Simulation summary

TASK on r²SCAN geometries predicts that the β polymorph of Ga₂O₃ (C2/m) with 6.3×10²⁰ tantalum atoms per cm³ in place of 1.67% of its gallium atoms (periodic neutral impurity centers, 6 O in the first coordination shell, pristine r2SCAN lattice vectors, non-SOC calculation) (remark: not checked against measurements) has a mean energy of the minority-spin Ta d level in the conduction band (above the valence band edge) of 6.03 eV, a bottom of the minority-spin Ta d level in the conduction band (above the valence band edge) of 5.69 eV, a top of the minority-spin Ta d level in the conduction band (above the valence band edge) of 6.40 eV, an occupancy of the minority-spin Ta d resonance in the conduction band of 0.0 % and a share on Ta of the minority-spin Ta d level in the conduction band of 62 %.